Calculated properties

Formula	Symmetry	Case	Method	Isotope shift of the harmonic wavenumber (¹⁸O in place of ¹⁶O at the defect's O) [cm-1]
diamond cubic Si	Fd-3m	Au on Si's site next to interstitial O, charge +1, Cs symmetry, local vibrational mode: the highest of 2, an asymmetric Si-O-Si stretch	DFT (r2SCAN)	-48.8